First-principles data

Formula	Case	Functional	Remark	Energy of adsorption, negative when adsorption is favorable [eV]
PH3 on fluorinated monoclinic HfO2(-111) with 18.3 F/nm²	not dissociated, surface concentration 0.76E14 cm-2	r2SCAN+rVV10	not checked against measurements; the surface is metastable, as it has a lower form; a bond of the surface opens	-0.68